Calculated properties

1. N in place of one Si atom in the top plane of the Si-terminated NiSi2(111) surface, N relaxes off the site: r2SCAN+rVV10 on rescaled rev-vdW-DF2 geometries (remark: the same calculation in rev-vdW-DF2 missed its lab check on pure metals) energy change on replacing one silicon atom with nitrogen drawn from gaseous NH3 less 3/2 H2, the removed atom going to solid silicon 3.08 eV, ΔE_seg (this site minus the equivalent site at 4.6 Å depth) -0.24 eV
2. clean GaN(0001)-2×2 with Ga adatoms, reaction C3H8(g) → CH(CH3)2* + H* (dissociative adsorption; CH(CH3)2 goes to the Ga rest atom and H to the Ga adatom) at an adatom and the nearest rest atom (bare Ga and bare Ga), 1.05 nm² cell: transition-state theory on HSE06-D3(BJ)//r2SCAN+rVV10 (remark: r2SCAN+rVV10 missed its lab check on barriers) log10(rate/s⁻¹) per free site from the gas at 1 Torr, 700 °C -3.3, log10(rate/s⁻¹) per free site from the gas at 1 Torr, 900 °C -2.3, log10(rate/s⁻¹) per free site from the gas at 1 Torr, 1100 °C -1.5, common logarithm of the rate constant in s⁻¹ for the adsorbed reactant to cross the barrier at 700 °C 5.2, common logarithm of the rate constant in s⁻¹ for the adsorbed reactant to cross the barrier at 900 °C 6.4, common logarithm of the rate constant in s⁻¹ for the adsorbed reactant to cross the barrier at 1100 °C 7.3
3. Si(NH2)3-OSiH3 + OH⁻ reaction in water (Si–O cleavage, silicon oxynitride cluster model), 3 further explicit waters, etchant at 1 mol/L, associative path: ωB97M-V/SMD//B3LYP-D4 (remark: this method missed its lab check) ΔE_elec of the reactant complex vs. separated reactants -38.8 kJ mol⁻¹, electronic energy of the first transition structure (Si–O formation accompanied by H transfer) measured from the reactants at infinite separation -11.8 kJ mol⁻¹, E_elec rel. to isolated reactants (INT, adduct) -66.6 kJ mol⁻¹, ΔE_elec of the Si–O bond-breaking transition state TS2 vs. separated reactants -34.6 kJ mol⁻¹, electronic energy of the post-reaction complex with respect to the separated reactants -92.5 kJ mol⁻¹
4. gaseous ZnF(acac), name: (acetylacetonato)fluorozinc: r2SCAN-D4//ωB97X-D3(BJ) (remark: not checked against measurements) IE_v 9.12 eV, adiabatic ionization energy 8.77 eV, EA (vertical) 0.27 eV, adiabatic EA 0.65 eV, negative-ion vertical detachment energy 0.87 eV
5. a-InGaZnO4 (cooling rate 270 K/ps), Ga atom (bonded to 4 O; 3.81 Å from the defect) at an O vacancy holding one H (charge +1; as H on metal; the missing O was bonded to 2 In and 2 Zn; nearest metals Zn at 1.7 Å, Zn at 2.0 Å, In at 2.1 Å, In at 3.0 Å and In at 3.5 Å): LAK on r2SCAN geometries (remark: such values missed their lab check; a learned potential made the glass) nuclear quadrupole coupling constant C_Q of ⁷¹Ga -18.4 MHz
6. adsorbate-free Rh (111) facet, C atom (bonded to 3 H and C; 6.5 Å above the adsorbate-free surface's top heavy atom) of intact adsorbed Si(OEt)4, coverage 1.01 per nm²: RPBE ΔSCF on r2SCAN+rVV10 geometries (remark: not checked against measurements; the hole is probably overscreened in this small cell; a charge-transfer final state, so the main line may lie higher) core-level C 1s binding-energy shift (relative to C bonded to 3 H and C in gaseous Si(OEt)4, after adding the adsorbate-free surface's work function) 1.05 eV
7. Mo(110)-(2×1)-O (θ = 1/2, 3-fold hollow sites), intact adsorbed RuO4, coverage 0.89 per nm²: r2SCAN on r2SCAN+rVV10 geometries (remark: partly dissociated, with a bond stretched by over 18%; at best metastable, as a reacted form is lower; a bond of the surface opens) work function (WF) of the surface with the adsorbed species 5.31 eV
8. H-transfer step from adsorbed CH2C(C)NH2 to the Co(0001) surface, CH2C(C)NH2* → CHC(C)NH2* + H*: optB88-vdW//rev-vdW-DF2 (remark: the same calculation in rev-vdW-DF2 missed its lab check) activation barrier relative to the adsorbed reactant 0.54 eV
9. interstitial K in amorphous Na2Si2O5, charge +1, mean over cells: RPA on r2SCAN's orbitals (remark: not checked against measurements; a learned potential made the glass; from 1 of 2 cells) ΔE_m relative to r2SCAN for migration 10 Å from the lowest site 0.01 eV
10. 4H-CSi, pair made of a carbon interstitial and a gallium dopant on a silicon site, 4H polytype, charge +1, Cs symmetry: HSE06 at r2SCAN's lattice carbon–carbon bond distance in the defect centre 1.243 angstrom
11. 2-atom antimony nucleus on the surface of monolayer WSe2, lowest form found, unreacted with the surface: rev-vdW-DF2 (remark: the same calculation in r2SCAN+rVV10 missed its lab check) cluster binding energy per atom vs. separated adatoms on the surface (positive = bound) 1.53 eV, E_(N−1) + E_1 − E_N (adsorbed clusters and isolated adatom) 3.06 eV, energy released per atom on forming the adsorbed cluster from free gas-phase atoms (positive if exothermic) 1.83 eV
12. L12 AgPt3, r2SCAN structure: r2SCAN ballistic-limit conductance per cross-sectional area, current crossing the (001) plane 1.07 ×10¹⁵ S/m², ballistic-limit conductance per cross-sectional area, current crossing the (110) plane 1.07 ×10¹⁵ S/m², ballistic-limit conductance per cross-sectional area, current crossing the (111) plane 1.04 ×10¹⁵ S/m²
13. Ru(0001) surface with a 1/4 ML p(2×2) oxygen adlayer in hcp hollow sites, surface Ru atom (bonded to O and 9 Ru, and to C and Ru of the adsorbate; 1.1 Å below the adsorbate-free surface's top heavy atom; one of 2 alike) beside reacted RuCpEt(CO)2 (split into C7H5O2Ru (on Ru) and C2H5 (on Ru)), coverage 0.99 per nm²: PBEsol ΔSCF on r2SCAN+rVV10 geometries (remark: its lab check passed, but had no case like this; other products may be lower) Ru 3d5/2 BE (vs. E_F, one-point calibration to experiment) 280.18 eV, Ru 3d5/2 BE shift from the substrate signal 0.18 eV
14. product complex for the gas-phase ligand-exchange reaction VOCl3 + Al(CH3)3 → VO(CH3)Cl2 + Al(CH3)2Cl, singlet: ωB97M-V//ωB97X-D3(BJ) (remark: not checked against measurements) enthalpy at 298 K with respect to the infinitely separated reactants -119.9 kJ mol⁻¹
15. tetragonal (P42/nmc) Hf0.5Zr0.5O2 with La on 6.25% of the cation sites and compensating vacancies on 1.56% of the O sites, clamped to the polar phase's (111) plane at +3% biaxial strain, in its own lowest orientation, one quasi-random Hf15Zr15La2O63 cell: LDA (remark: not checked against measurements; the tetragonal cell is distorted, and is tetragonal only on average) mean electronic dielectric constant 5.28
16. OZn in P6_3mc, wurtzite structure, in shear on (10-10) along [0001], other stresses relaxed: r2SCAN relative change in shear-plane spacing at 21% shear strain -2.9 %, relative change in shear-plane spacing at 24.5% shear strain -3.9 %, relative change in shear-plane spacing at 28% shear strain -5.1 %
17. interstitial Mo in amorphous Ta50Si20N30, relaxed from the largest voids, mean over sites: r2SCAN (remark: a learned potential made the glass) q_Bader(Mo) at the lowest-barrier saddle point 0.21 e, Bader volume of Mo at the saddle point of the lowest-barrier hop 16.4 Å^3, magnetic moment of Mo at the saddle point of the lowest-barrier hop 0.0 μ_B, first-neighbor distance of Mo at the saddle of the hop with the lowest activation energy 2.19 angstrom
18. diamond (C), hafnium substitutional, net spin 0 μB at charge 0 and 1 μB at charge -1: r2SCAN (remark: one charge would lose its carrier to a band; this method missed its lab check) acceptor level (0/−1) above E_v 4.38 eV, acceptor level (0/−1) below E_c -0.02 eV
19. AsGa, gallium-on-arsenic antisite, charge +1, spin 3/2, about Td symmetry, nucleus: Ga with 4 As at 2.45 to 2.47 Å, 6.21 Å from the atom with the most spin, mean of 12 alike: PBEsol on HSE06 geometries (remark: the ground state is unsure) local spin population from Voronoi analysis 0.020 electrons
20. gaseous AsO(OH)2, name: dihydroxooxoarsenic: CCSD(T)//ωB97X-D3(BJ) (remark: not checked against measurements) IE_v 10.30 eV, adiabatic ionization energy 8.86 eV, EA (vertical) 2.70 eV, adiabatic EA 3.38 eV, negative-ion vertical detachment energy 3.78 eV
21. amorphous In2O3, In atom (bonded to 6 O at 2.10 to 2.27 Å), defect-free, quenched sample 2: LAK on r2SCAN geometries (remark: such values missed their lab check, which had only other elements; a learned potential made the glass; the sign means little, as η is near 1) ¹¹⁵In nuclear quadrupole coupling constant (C_Q) -128 MHz
22. amorphous In-Ga-Zn oxide (In:Ga:Zn = 3:1:1), O atom (neighbours Ga at 1.80 Å (which has 4 O), In at 2.06 Å (4 O), Zn at 2.06 Å (5 O); 3.22 Å from the defect) at an O vacancy (charge 0; the missing O was bonded to 3 In and 1 Ga; nearest metals Ga at 1.6 Å, In at 1.8 Å, In at 2.4 Å, In at 2.7 Å and In at 3.4 Å), 1 eV broadening, energy scale calibrated to ZnO's measured peak: r2SCAN with half a core hole (remark: such values missed their lab check; a learned potential made the glass) O K-edge absorption onset at a cross section of 0.25 Mb 531.53 eV, spectral centroid E_c of the oxygen K-edge absorption in the range 528 to 548 eV 538.92 eV, O K-edge XANES peak energy (peak 1 of 3) 535.0 eV, O K-edge photoabsorption peak location (no. 2 of 3) 540.2 eV, O K-edge XAS peak energy E_peak (3rd of 3) 542.3 eV
23. HF adsorbate on a clean CoSi2(111) substrate ending in a Si/Co/Si trilayer, coverage 0.91 per nm², intact: r2SCAN+rVV10 (remark: not checked against measurements) ΔE_ads (negative means binding) -0.23 eV
24. gas-phase dissociative electron attachment e⁻ + MeSO3H → SO2(OH)⁻ + CH3, parent molecule: methanesulfonic acid: r2SCAN-D4//ωB97X-D3(BJ) (remark: not checked against measurements) thermochemical threshold E_th(0 K) -0.03 eV